Simulation summary

| Formula | Symmetry | Case | Method | Remark | Result | experiment |
|---|---|---|---|---|---|---|
| tetragonal In3Ga2N5 | I-4m2 | P_N (next to 4 Ga), 1 of 25 replaced | HSE06 | - | energy of substitution 1.0 eV | - |
| hexagonal HfZrCS | P63mc | I_S, 1 of 8 replaced | BEEF-vdW | doubtful | electronic DOS in a window of about ±0.4 eV centered on the Fermi energy 0.269 states/eV per atom | - |
| rhombohedral PdAuBi6 | R-3 | - | optB88-vdW | - | electronic DOS in a window of about ±0.4 eV centered on the Fermi energy 0.508 states/eV per atom | - |
| tetragonal RbNaS | P4/nmm | Zn_Na, 1 of 8 replaced | r2SCAN | doubtful | total spin magnetic moment of the cell 0.111 μ_B; largest on-site spin moment 0.007 μ_B | - |
| tetragonal Co2AgAl3 | P4/mmm | - | r2SCAN | doubtful: it includes the strain energy of another functional's geometry | enthalpy of formation -0.4 eV atom⁻¹ | - |
| tetragonal V5Se4 | I4/m | - | PBEsol+DMFT | - | largest paramagnetic-state d-shell local moment at long times 0.296 μ_B; largest instantaneous d-shell moment m_inst 1.903 μ_B | - |
| triclinic InCuGa2O4 | P-1 | Br_O (site 2 of 4), 1 of 16 replaced | BEEF-vdW | - | electronic DOS in a window of about ±0.4 eV centered on the Fermi energy 0.113 states/eV per atom | - |
| rhombohedral VSe2H | R3m | sheet, 1-layer | HSE06+D3(BJ) | - | ionization potential 6.3 eV | - |
| Rh4CoNi4 | I4/mmm | (110) surface, 10.8 Å film | PET-OMat-S (machine-learned potential) | - | surface energy γ 2.3 J m⁻² | - |
| monoclinic MgCd2ZnO4 | C2/m | (010) surface, 6.3-Å-thick slab | MACE-MPA-0 (machine-learned potential) | - | surface energy γ 1.2 J m⁻² | - |
| rhombohedral MgZnGa4O8 | R3m | Al_Ga (4-fold site), 1 of 16 replaced | evGW@r2SCAN | - | calculated width of the largest electronic gap close to EF 5.262 eV; calculated HOMO-LUMO energy gap ΔEHL 5.262 eV | undoped Zn0.5Mg0.5Ga2O4 (alloy, spinel, Fd-3m): optical gap = 4.75 eV (single crystal, 298 K, direct, from α² extrapolation, optical absorption) |
| monoclinic Pb4Cd2SnTe7 | Cm | neutral Va_Te (site 7 of 7), calculated in a cell of 42 atoms | mBEEF | - | calculated HOMO-LUMO energy gap ΔEHL 0.000 eV | - |